First-principles data

| crystal | space group | system | method | remark | axial hyperfine parameter b of ⁹¹Zr (defined by A∥ = a + 2b) [MHz] |
|---|---|---|---|---|---|
| ordered Hf0.5Zr0.5O2 | Pc | C–N complex (C_O–N_O), polar orthorhombic phase, Hf and Zr in alternate (001) planes, charge 0, spin 1/2, on the O site with 2 Hf and 2 Zr at a mean 2.19 Å and the O site with 2 Hf and 2 Zr at a mean 2.19 Å, about C1 symmetry, nucleus: Zr with 6 O at 2.01 to 2.77 Å, 1 N at 2.17 Å and 1 C at 2.20 Å, 2.2 Å from the atom with the most spin | r²SCAN on HSE06 geometries | the isotropic part lacks core polarization; in a test radical the isotropic part was over 25% off the all-electron value | -0.61 |